Relaxed structures from a DFT study of interstitial F near the interface of amorphous Al2O3 on amorphous InGaZn4O7

They can include metastable forms and reference structures, such as a clean host or a free molecule. Learned potentials proposed many of the starting structures, and made any amorphous part.

A periodic cell (Al52FGa11In11O155Zn44, charge +1), relaxed in r2SCAN:
274
Lattice="11 0 0 0 11 0 0 0 25.5228" pbc="T T T"
Al 3.673 1.361 0.049
Zn 3.605 4.407 0.088
Zn 0.6 1.335 0.232
O 5.564 3.927 0.194
O 8.584 7.734 0.195
Al 10.722 4.576 0.359
Zn 2.257 7.004 0.42
Zn 5.114 8.662 0.425
Zn 10.533 7.899 0.478
Ga 6.688 0.506 0.553
O 7.041 9.735 0.621
In 7.581 5.8 0.696
O 3.233 8.858 0.809
O 3.006 5.61 1.449
O 6.032 7.193 1.445
Zn 8.648 2.328 1.478
O 3.958 1.896 1.707
O 10.448 1.556 1.834
O 7.755 3.991 2.093
O 10.866 4.468 2.145
O 0.891 7.598 2.077
O 6.897 1.379 2.158
In 7.753 8.435 2.154
In 5.701 3.19 2.307
Zn 4.48 6.516 2.393
Zn 1.362 5.692 2.579
O 8.726 6.594 2.578
Zn 2.362 8.909 2.647
Zn 10.717 10.885 2.798
Ga 3.051 0.955 3.045
O 9.541 9.35 2.967
O 1.672 10.693 2.992
Zn 0.343 2.777 3.169
O 4.869 4.873 3.34
Zn 10.482 7.658 3.502
O 3.796 7.903 3.611
In 8.93 4.818 3.663
O 6.955 9.565 3.683
Zn 6.329 0.592 3.846
O 2.163 2.434 3.799
O 4.419 10.963 3.762
O 5.441 2.488 4.407
O 1.94 5.466 4.436
Zn 5.235 8.972 4.438
Ga 8.659 10.002 4.626
O 10.182 3.36 4.695
In 3.411 3.85 4.68
O 10.275 0.16 4.781
Zn 5.715 5.772 4.849
O 0.925 8.36 4.786
O 9.938 6.308 5.051
Zn 2.604 7.288 5.053
Zn 1.013 10.31 5.215
O 7.541 5.022 5.279
O 7.67 0.433 5.357
Zn 4.33 0.613 5.62
O 6.34 7.401 5.576
In 0.357 4.833 5.731
O 8.911 8.636 5.849
Zn 9.413 1.613 5.861
Ga 8.105 6.855 5.936
O 2.473 0.294 6.074
O 4.645 4.662 6.104
In 6.438 3.256 6.184
O 4.971 9.782 6.192
O 1.838 3.625 6.598
In 10.772 7.94 6.555
O 3.266 7.721 6.798
Zn 1.539 1.686 6.911
Zn 6.61 10.783 6.874
O 5.428 1.463 7.019
O 8.194 2.495 7.127
Zn 5.357 8.149 7.238
O 0.824 9.532 7.302
Zn 2.935 9.649 7.271
O 0.549 6.163 7.427
O 10.713 1.561 7.479
O 8.671 6.817 7.752
Zn 4.666 5.112 7.987
O 6.225 4.018 8.238
Zn 2.348 6.804 8.176
O 6.675 9.541 8.34
Zn 0 10.87 8.399
Zn 4.249 1.212 8.526
Zn 9.691 2.869 8.513
Ga 1.958 3.859 8.463
O 5.546 6.753 8.551
O 2.558 2.125 8.72
Zn 6.988 2.314 8.766
Zn 7.263 5.585 8.875
Zn 10.196 5.714 8.909
O 3.842 10.325 8.887
O 3.077 5.143 9.093
In 8.242 8.456 9.127
O 0.395 3.984 9.403
O 8.781 4.433 9.383
O 9.468 10.112 9.469
O 2.319 7.699 9.819
O 5.677 1.369 9.902
O 8.572 1.98 10.042
Zn 5.625 10.205 9.991
O 1.116 10.973 10
O 10.372 7.135 10.221
O 7.456 7.015 10.415
Zn 5.454 7.269 10.41
In 2.776 9.597 10.589
Ga 8.534 0.282 10.711
In 2.086 1.693 10.759
Ga 1.03 7.225 11.002
Zn 10.783 9.845 10.981
Ga 8.411 3.629 11.11
Zn 3.429 5.082 11.166
O 4.68 8.844 11.228
O 7.193 10.182 11.15
O 3.613 3.164 11.282
Ga 5.341 2.458 11.357
O 6.594 3.859 11.409
Zn 0.363 4.388 11.359
Zn 8.899 6.921 11.713
O 3.113 0.255 11.83
O 9.574 4.939 11.876
O 1.08 8.814 11.914
O 9.834 0.17 12.034
O 4.856 6.109 11.96
O 0.733 2.61 12.071
O 1.634 5.775 12.054
O 9.207 8.585 12.632
O 8.609 2.482 12.746
Ga 10.29 1.702 12.837
Zn 6.425 5.303 12.752
O 5.38 1.499 12.94
Zn 4.493 7.817 12.95
Zn 7.521 9.479 12.919
Al 3.908 0.537 13.326
Zn 10.846 8.908 13.512
O 7.884 6.26 13.636
Zn 9.775 5.465 13.74
O 2.746 7.608 13.809
Zn 1.62 2.807 14.033
Al 1.669 6.162 13.984
O 6.119 8.276 14.045
Zn 4.768 2.837 14.238
F 3.402 4.358 14.34
O 0.743 4.61 14.312
O 4.074 10.022 14.257
O 3.142 1.711 14.37
Ga 8.054 3.009 14.405
O 6.432 3.953 14.422
O 0.066 7.057 14.373
O 10.977 1.663 14.511
O 1.099 9.97 14.544
O 7.03 10.553 14.484
Al 2.613 9.08 14.804
O 9.354 4.086 14.966
Al 7.295 7.286 14.959
Al 5.596 9.723 15.178
Al 0.245 0.213 15.47
O 9.635 10.508 15.722
Al 7.986 0.141 15.764
O 2.291 5.971 15.831
O 7.917 1.86 15.886
Al 10.871 4.043 15.919
O 3.803 6.159 15.993
Al 10.423 7.246 16.001
O 8.733 7.93 15.986
Al 6.229 4.553 16.108
O 6.415 6.285 16.148
Al 3.091 4.319 16.224
O 1.609 3.296 16.278
O 4.772 3.395 16.349
O 5.4 0.194 16.526
O 2.85 8.8 16.473
O 5.969 8.729 16.638
O 10.352 5.69 16.753
O 0.798 0.636 17.019
O 7.596 4.172 17.122
O 0.034 8.511 17.058
Al 9.346 9.369 17.101
Al 4.963 1.757 17.216
O 10.026 3.255 17.331
O 7.794 10.454 17.405
Al 1.651 2.014 17.516
Al 8.226 2.55 17.521
Al 8.918 5.22 17.715
Al 3.45 6.439 17.733
Al 1.703 8.814 17.744
Al 6.403 7.342 17.767
O 3.34 1.522 17.921
Al 6.06 10.082 17.872
O 3.098 4.712 18.004
O 6.349 2.27 18.262
O 5.023 6.49 18.526
O 7.845 6.491 18.452
O 2.277 7.337 18.596
O 9.043 1.794 18.942
O 9.598 9.618 18.86
O 2.09 10.103 18.882
O 1.233 2.888 19.002
O 6.093 8.737 19.083
O 5.113 0.047 19.248
Al 3.329 0.308 19.243
Al 10.388 3.115 19.161
O 9.282 4.561 19.339
Al 9.248 0.201 19.579
Al 2.567 4.139 19.606
Al 5.858 3.073 19.747
O 4.056 3.086 20.125
O 6.519 4.676 20.103
O 1.155 5.305 20.073
Al 8.18 5.656 20.205
Al 5.235 5.882 20.182
Al 10.034 8.544 20.15
O 0.743 8.413 20.296
Al 1.992 7.007 20.355
O 10.83 0.331 20.459
O 9.223 7.101 20.479
Al 1.268 10.138 20.55
O 3.586 5.558 20.636
Al 5.127 8.615 20.581
O 7.854 10.903 20.634
Al 6.15 0.296 20.758
O 2.597 0.369 20.863
O 10.612 3.028 21.004
O 3.377 8.325 20.967
O 5.998 2.004 21.144
O 5.925 7.128 21.223
Al 0.589 4.418 21.468
O 9.582 9.263 21.719
O 5.416 9.972 21.659
Al 10.837 1.491 21.837
Al 4.386 2.592 21.872
O 2.211 3.792 22.029
O 8.413 5.581 22.068
O 1.873 6.642 22.154
Al 9.046 7.318 22.241
Al 8.433 10.505 22.35
Al 3.314 5.333 22.528
O 1.049 10.066 22.462
O 9.299 1.16 22.627
Al 2.46 0.315 22.66
O 4.074 1.143 22.825
O 4.775 4.085 22.797
Al 3.031 8.073 22.766
O 1.19 1.63 23.003
O 10.806 4.843 22.999
O 7.662 7.997 23.027
O 6.91 0.304 23.125
Al 6.02 7.233 23.132
O 4.259 6.819 23.156
O 10.479 7.505 23.287
O 7.576 3.391 23.413
Al 8.978 4.6 23.382
Al 10.67 9.318 23.438
Al 5.162 10.562 23.419
O 3.357 9.828 23.503
Al 7.938 1.684 23.629
Al 0.862 6.372 23.691
Al 1.728 3.282 23.805
Al 6.07 4.233 24.025
O 9.029 9.949 23.989
O 2.322 5.092 24.097
O 5.791 8.857 24.14
O 6.592 5.889 24.219
O 1.994 7.865 24.24
Al 7.739 8.898 24.614
O 3.125 2.764 24.752
Al 2.171 9.571 25.026
O 5.093 0.398 25.136
O 0.468 3.168 25.124
O 0.352 9.522 25.145
O 9.102 4.716 25.16
O 8.054 1.51 25.345
O 2.223 0.342 25.444
O 0.374 6.147 25.44

A periodic cell (Al52FGa11In11O155Zn44, charge +1), relaxed in r2SCAN:
274
Lattice="11 0 0 0 11 0 0 0 25.5228" pbc="T T T"
Al 3.667 1.362 0.055
Zn 3.598 4.409 0.097
Zn 0.591 1.337 0.238
O 5.561 3.943 0.203
O 8.574 7.733 0.19
Al 10.71 4.579 0.359
Zn 2.249 7.009 0.427
Zn 5.106 8.658 0.419
Zn 10.522 7.907 0.482
Ga 6.68 0.504 0.553
O 7.027 9.731 0.619
In 7.568 5.798 0.703
O 3.228 8.866 0.812
O 6.023 7.193 1.443
Zn 8.643 2.322 1.48
O 3 5.614 1.454
O 3.962 1.894 1.711
O 10.444 1.555 1.84
O 7.755 3.984 2.099
O 10.863 4.467 2.146
O 0.889 7.601 2.079
O 6.894 1.375 2.157
In 7.75 8.435 2.152
In 5.701 3.189 2.314
Zn 4.477 6.514 2.4
Zn 1.358 5.692 2.586
O 8.714 6.59 2.576
Zn 2.364 8.908 2.654
Zn 10.722 10.882 2.803
O 9.543 9.347 2.964
O 1.675 10.693 2.995
Ga 3.054 0.954 3.051
Zn 0.346 2.775 3.172
O 4.867 4.871 3.344
Zn 10.485 7.66 3.509
O 3.798 7.904 3.615
In 8.938 4.814 3.662
O 6.959 9.567 3.682
O 2.167 2.434 3.8
O 4.423 10.963 3.769
Zn 6.334 0.593 3.851
O 5.449 2.485 4.414
O 1.945 5.466 4.441
Zn 5.237 8.975 4.437
Ga 8.663 9.999 4.625
O 10.191 3.358 4.701
In 3.412 3.847 4.693
O 10.282 0.154 4.783
O 0.932 8.36 4.79
Zn 5.722 5.766 4.851
O 9.946 6.304 5.044
Zn 2.609 7.288 5.061
Zn 1.021 10.307 5.226
O 7.549 5.016 5.281
O 7.677 0.43 5.36
Zn 4.338 0.61 5.63
O 6.353 7.399 5.564
In 0.366 4.828 5.737
O 8.921 8.633 5.847
Zn 9.425 1.6 5.87
Ga 8.117 6.85 5.929
O 2.485 0.285 6.083
O 4.656 4.659 6.111
In 6.449 3.253 6.188
O 4.985 9.78 6.197
O 1.853 3.611 6.596
In 10.781 7.941 6.56
O 3.279 7.719 6.803
Zn 1.541 1.672 6.917
Zn 6.622 10.78 6.879
O 5.438 1.46 7.029
O 8.209 2.495 7.128
Zn 5.368 8.142 7.224
O 0.837 9.53 7.31
Zn 2.943 9.644 7.297
O 0.564 6.164 7.422
O 10.721 1.532 7.491
O 8.692 6.812 7.745
Zn 4.679 5.104 7.997
O 6.237 4.009 8.244
Zn 2.364 6.793 8.181
O 6.694 9.539 8.345
Zn 0.032 10.854 8.438
Zn 4.263 1.209 8.538
Zn 9.71 2.864 8.51
Ga 1.984 3.839 8.463
O 5.578 6.747 8.532
O 2.557 2.099 8.731
Zn 7.007 2.309 8.767
Zn 7.282 5.578 8.875
Zn 10.208 5.712 8.902
O 3.849 10.327 8.912
O 3.089 5.132 9.096
In 8.265 8.449 9.12
O 0.398 3.973 9.365
O 8.794 4.43 9.387
O 9.497 10.091 9.486
O 2.337 7.713 9.811
O 5.713 1.337 9.906
O 8.592 1.976 10.041
Zn 5.652 10.194 9.997
O 1.122 10.942 10.053
O 10.397 7.131 10.218
O 7.485 7.015 10.416
Zn 5.476 7.285 10.377
In 2.797 9.595 10.628
Ga 8.552 0.273 10.694
In 2.107 1.661 10.785
Ga 1.06 7.211 10.993
Ga 8.431 3.618 11.112
Zn 10.774 9.804 11.051
O 3.65 3.118 11.242
Zn 3.463 5.039 11.204
O 4.707 8.847 11.236
O 7.226 10.162 11.158
Zn 0.372 4.362 11.311
Ga 5.375 2.416 11.365
O 6.613 3.833 11.411
Zn 8.933 6.915 11.714
O 3.096 0.234 11.925
O 9.602 4.923 11.872
O 4.911 6.114 11.896
O 1.128 8.784 11.94
O 9.819 0.167 12.044
O 1.644 5.738 12.004
O 0.726 2.596 12.062
O 9.305 8.575 12.643
Zn 6.466 5.318 12.709
Ga 10.282 1.693 12.848
O 8.607 2.485 12.766
Zn 4.56 7.789 12.931
Zn 7.623 9.492 12.924
O 5.364 1.529 12.989
Al 3.908 0.551 13.412
O 7.93 6.251 13.612
Zn 10.966 8.796 13.557
Zn 9.859 5.441 13.729
F 3.323 4.622 13.755
O 2.841 7.523 13.825
Al 1.873 5.965 13.932
Zn 1.598 2.794 14.026
O 6.168 8.287 14.041
Zn 4.659 3.023 14.11
O 0.758 4.546 14.343
O 3.158 1.799 14.403
Ga 8.015 3.04 14.407
O 6.386 3.995 14.414
O 0.175 6.975 14.396
O 4.067 10.02 14.368
O 0.033 1.578 14.492
O 7.075 10.566 14.473
O 1.189 9.851 14.684
Al 7.342 7.273 14.932
Al 2.693 8.931 14.882
O 9.359 4.075 14.956
Al 5.655 9.733 15.169
Al 0.287 0.152 15.484
O 9.661 10.487 15.71
Al 8.032 0.16 15.752
O 2.44 5.795 15.785
O 7.914 1.873 15.881
Al 10.857 4.035 15.943
O 3.96 5.969 15.936
Al 10.458 7.217 15.985
O 8.768 7.916 15.962
Al 6.169 4.598 16.097
O 6.444 6.321 16.142
O 4.718 3.391 16.325
O 1.6 3.276 16.352
O 5.409 0.203 16.524
Al 3.083 4.236 16.487
O 2.889 8.414 16.562
O 5.96 8.759 16.644
O 10.341 5.678 16.77
O 0.79 0.596 17.047
O 7.564 4.19 17.087
O 0.041 8.491 17.06
Al 9.354 9.353 17.089
Al 4.949 1.755 17.192
O 10.009 3.239 17.337
O 7.812 10.462 17.384
Al 8.198 2.571 17.518
Al 3.401 6.656 17.545
Al 1.608 1.981 17.573
Al 8.873 5.244 17.706
Al 6.39 7.38 17.763
Al 1.667 8.751 17.811
O 3.326 1.53 17.922
Al 6.082 10.112 17.875
O 3.11 4.827 18.107
O 6.315 2.304 18.241
O 7.817 6.515 18.45
O 4.949 6.609 18.478
O 2.208 7.28 18.634
O 9.594 9.617 18.848
O 9.007 1.802 18.944
O 2.132 10.087 18.855
O 1.208 2.898 19.033
O 6.121 8.779 19.092
O 5.124 0.076 19.25
Al 3.345 0.315 19.249
Al 10.351 3.129 19.172
O 9.224 4.563 19.326
Al 9.238 0.204 19.565
Al 5.82 3.097 19.733
Al 2.545 4.183 19.659
O 4.026 3.093 20.139
O 6.455 4.716 20.053
O 1.105 5.309 20.11
Al 5.168 5.928 20.111
Al 10.019 8.549 20.149
Al 8.134 5.674 20.199
O 0.731 8.43 20.277
O 10.827 0.338 20.441
Al 1.977 6.989 20.374
O 9.208 7.104 20.474
Al 1.266 10.14 20.541
Al 5.121 8.633 20.571
O 7.852 10.907 20.63
O 3.556 5.573 20.666
Al 6.154 0.316 20.773
O 2.586 0.367 20.852
O 10.567 3.032 21.017
O 3.367 8.338 20.967
O 5.997 2.032 21.132
O 5.898 7.131 21.197
Al 0.549 4.412 21.491
O 9.575 9.268 21.716
O 5.403 9.987 21.654
Al 10.826 1.489 21.832
Al 4.388 2.602 21.875
O 2.182 3.806 22.037
O 8.388 5.582 22.059
O 1.858 6.663 22.17
Al 9.035 7.318 22.237
Al 8.424 10.506 22.346
Al 3.304 5.343 22.543
O 1.037 10.072 22.453
O 9.294 1.154 22.63
Al 2.451 0.318 22.653
O 4.066 1.147 22.813
O 4.758 4.088 22.811
Al 3.02 8.083 22.769
O 1.183 1.633 22.996
O 10.776 4.857 23.015
O 7.647 8.001 23.012
O 6.898 0.318 23.105
Al 6.008 7.232 23.114
O 4.249 6.829 23.162
O 10.464 7.513 23.288
O 7.561 3.392 23.416
Al 8.95 4.612 23.387
Al 10.658 9.325 23.436
Al 5.152 10.567 23.416
O 3.345 9.838 23.504
Al 7.933 1.687 23.628
Al 0.848 6.382 23.699
Al 1.722 3.283 23.81
Al 6.059 4.238 24.03
O 9.011 9.949 23.985
O 2.31 5.096 24.107
O 5.783 8.863 24.132
O 6.589 5.893 24.209
O 1.984 7.874 24.25
Al 7.725 8.893 24.608
O 3.12 2.766 24.757
Al 2.161 9.577 25.032
O 5.088 0.407 25.128
O 0.459 3.17 25.125
O 0.34 9.533 25.143
O 9.087 4.716 25.166
O 8.047 1.505 25.343
O 0.359 6.153 25.446
O 2.216 0.347 25.451

A periodic cell (Al52FGa11In11O155Zn44, charge -1), relaxed in r2SCAN:
274
Lattice="11 0 0 0 11 0 0 0 25.5228" pbc="T T T"
Al 3.627 1.364 0.039
Zn 3.564 4.405 0.052
Zn 0.554 1.331 0.199
O 5.516 3.894 0.185
O 8.564 7.758 0.184
Al 10.687 4.584 0.352
Zn 2.247 6.978 0.384
Zn 10.519 7.907 0.449
Zn 5.087 8.645 0.383
Ga 6.659 0.512 0.521
O 7.022 9.744 0.587
In 7.566 5.822 0.674
O 3.209 8.851 0.8
Zn 8.619 2.319 1.449
O 2.982 5.605 1.446
O 6.002 7.203 1.439
O 3.936 1.881 1.704
O 10.42 1.553 1.831
O 6.872 1.372 2.134
O 7.743 3.992 2.072
O 10.84 4.473 2.142
O 0.859 7.601 2.09
In 7.735 8.455 2.125
In 5.682 3.194 2.286
Zn 4.452 6.52 2.39
Zn 1.34 5.702 2.583
O 8.685 6.602 2.577
Zn 2.343 8.9 2.633
Zn 10.707 10.888 2.804
Ga 3.023 0.948 3.04
O 9.519 9.361 2.957
O 1.651 10.679 2.997
Zn 0.315 2.775 3.163
O 4.838 4.873 3.332
Zn 10.451 7.666 3.521
O 3.765 7.9 3.623
In 8.914 4.815 3.654
O 6.924 9.577 3.656
O 2.139 2.428 3.798
O 4.383 10.977 3.795
Zn 6.287 0.618 3.851
O 5.472 2.507 4.38
O 1.92 5.454 4.446
Zn 5.236 8.944 4.442
Ga 8.618 10.007 4.608
O 10.164 3.349 4.697
In 3.392 3.836 4.682
O 10.243 0.158 4.787
Zn 5.697 5.743 4.846
O 0.874 8.338 4.836
O 9.923 6.28 5.047
Zn 2.567 7.294 5.07
O 7.526 5.01 5.279
Zn 0.942 10.274 5.268
O 7.638 0.43 5.361
O 6.306 7.38 5.572
Zn 4.262 0.529 5.67
In 0.343 4.807 5.75
O 8.88 8.618 5.793
Zn 9.395 1.584 5.903
Ga 8.075 6.846 5.925
O 2.411 0.23 6.125
O 4.627 4.641 6.105
In 6.423 3.224 6.192
O 5.003 9.756 6.191
O 1.817 3.582 6.624
In 10.7 7.896 6.606
O 3.226 7.72 6.822
Zn 6.592 10.797 6.902
O 5.36 1.454 7.009
Zn 1.509 1.645 6.969
O 8.172 2.466 7.151
Zn 5.319 8.159 7.26
O 0.534 6.128 7.443
O 0.735 9.504 7.355
Zn 2.817 9.606 7.368
O 10.684 1.505 7.535
O 8.706 6.861 7.73
Zn 4.668 5.111 7.988
O 6.231 4.025 8.224
Zn 2.322 6.763 8.199
O 6.666 9.58 8.391
Ga 1.96 3.815 8.501
O 5.566 6.752 8.54
Zn 10.989 10.837 8.531
Zn 4.239 1.176 8.569
Zn 9.699 2.852 8.558
O 2.526 2.07 8.764
Zn 6.99 2.349 8.822
Zn 7.279 5.583 8.894
O 3.809 10.291 8.906
Zn 10.233 5.686 8.995
O 3.087 5.112 9.086
In 8.238 8.469 9.132
O 0.398 3.964 9.434
O 8.781 4.432 9.386
O 9.45 10.096 9.555
O 2.307 7.677 9.829
O 5.681 1.359 9.919
O 8.567 1.994 10.073
Zn 5.627 10.203 10.078
O 1.08 10.904 10.131
O 10.411 7.125 10.271
O 7.485 7.021 10.406
Zn 5.473 7.255 10.412
In 2.768 9.554 10.644
Ga 8.518 0.298 10.751
In 2.076 1.642 10.832
Ga 1.068 7.193 11.073
Ga 8.417 3.639 11.165
Zn 3.461 5.054 11.208
O 4.696 8.816 11.241
Zn 10.7 9.761 11.2
O 3.624 3.133 11.27
O 7.182 10.221 11.262
Ga 5.355 2.444 11.398
O 6.587 3.868 11.381
Zn 0.388 4.354 11.443
O 3.239 0.231 11.802
Zn 8.912 6.933 11.753
O 9.598 4.925 11.886
O 4.902 6.106 11.941
O 1.704 5.717 12.048
O 1.151 8.771 12.003
O 9.78 0.219 12.09
O 0.678 2.551 12.076
O 9.357 8.652 12.595
O 8.532 2.52 12.814
Zn 6.451 5.309 12.783
Ga 10.207 1.743 12.92
O 5.429 1.512 12.997
Zn 4.631 7.798 13.004
Zn 7.686 9.584 13.029
Al 3.962 0.517 13.34
O 7.962 6.337 13.532
Zn 10.948 8.733 13.681
Zn 9.829 5.489 13.795
O 2.896 7.503 13.876
Zn 1.583 2.779 14.079
Al 1.849 5.975 14.053
O 6.232 8.332 14.09
O 3.116 1.728 14.246
F 3.188 4.602 14.197
Zn 4.736 2.866 14.28
O 0.663 4.506 14.259
O 4.146 10.018 14.313
O 6.341 4.104 14.42
O 0.223 6.942 14.379
O 10.977 1.583 14.545
Ga 7.916 3.071 14.488
O 7.205 10.57 14.65
O 1.211 9.849 14.708
Al 7.53 7.373 14.931
Al 2.762 8.962 14.872
O 9.289 4.09 14.962
Al 5.71 9.778 15.241
Al 0.346 0.181 15.529
O 8.881 8.042 15.845
O 7.846 1.887 15.916
Al 10.798 3.932 15.916
Al 8.09 0.174 16.003
O 1.988 6.02 16.025
O 9.744 10.546 15.987
Al 6.002 4.842 16.111
O 4.447 5.699 16.099
O 4.657 3.24 16.213
O 1.631 3.32 16.243
Al 3.103 4.43 16.245
O 6.883 6.415 16.237
Al 0.389 6.772 16.166
O 3.13 8.51 16.532
O 5.343 0.201 16.559
O 6.138 8.87 16.715
O 10.29 5.589 16.773
Al 9.743 9.047 16.944
O 1.01 0.605 17.016
O 0.369 8.315 17.045
O 7.443 4.209 17.078
Al 4.923 1.789 17.197
O 10.033 3.026 17.249
Al 3.53 6.54 17.414
Al 1.675 2.081 17.509
Al 8.099 2.615 17.563
Al 8.682 5.401 17.562
O 7.728 10.89 17.747
Al 6.465 7.468 17.798
Al 1.95 8.753 17.816
O 3.337 1.592 17.978
O 3.155 4.761 18.01
Al 6.053 10.211 17.965
O 6.254 2.337 18.279
O 5.036 6.636 18.482
O 7.826 6.605 18.583
O 2.423 7.27 18.61
O 9.556 9.445 18.684
O 2.212 10.095 18.875
O 8.927 1.867 19.011
O 1.197 2.949 18.975
Al 10.312 3.113 19.069
O 9.195 4.561 19.146
O 6.093 8.844 19.141
Al 8.954 0.116 19.217
O 5.08 0.127 19.319
Al 3.323 0.399 19.278
Al 2.556 4.195 19.54
Al 5.788 3.116 19.764
O 6.472 4.715 20.091
O 1.159 5.327 20.074
Al 5.21 5.954 20.095
Al 10.038 8.51 20.08
O 3.991 3.108 20.157
Al 8.206 5.636 20.161
O 0.762 8.428 20.204
O 10.713 0.256 20.314
Al 2.042 6.994 20.331
O 9.381 6.994 20.49
Al 1.205 10.165 20.464
Al 5.09 8.652 20.584
O 7.797 10.856 20.577
O 3.592 5.589 20.658
Al 6.124 0.338 20.81
O 2.483 0.435 20.843
O 10.56 3.049 20.938
O 3.353 8.347 20.989
O 5.951 2.053 21.178
O 5.877 7.162 21.225
Al 0.572 4.398 21.423
Al 10.761 1.458 21.676
O 9.53 9.196 21.661
O 5.342 10.006 21.673
Al 4.314 2.618 21.88
O 8.373 5.567 22.045
O 2.182 3.794 22.051
O 1.852 6.66 22.151
Al 9.044 7.314 22.204
Al 8.434 10.513 22.246
O 0.985 10.068 22.414
Al 3.293 5.345 22.519
Al 2.372 0.331 22.627
O 9.259 1.159 22.554
O 3.991 1.155 22.821
O 4.727 4.085 22.838
Al 2.997 8.079 22.76
O 1.083 1.632 22.952
O 10.791 4.829 22.975
O 7.65 7.945 23.032
O 6.876 0.313 23.068
Al 5.99 7.223 23.103
O 4.225 6.831 23.187
O 10.449 7.504 23.299
O 7.559 3.388 23.416
Al 8.961 4.596 23.352
Al 10.637 9.316 23.401
Al 5.105 10.578 23.401
O 3.293 9.845 23.507
Al 7.919 1.672 23.581
Al 0.834 6.369 23.669
Al 1.648 3.278 23.775
O 8.995 9.958 23.917
Al 6.048 4.223 24.022
O 2.284 5.104 24.102
O 5.77 8.871 24.112
O 6.545 5.885 24.233
O 1.953 7.874 24.241
Al 7.717 8.906 24.566
O 3.027 2.755 24.762
Al 2.135 9.574 25.019
O 5.059 0.417 25.113
O 0.401 3.166 25.115
O 9.077 4.74 25.138
O 0.311 9.541 25.122
O 8.036 1.497 25.308
O 0.348 6.15 25.438
O 2.183 0.335 25.477
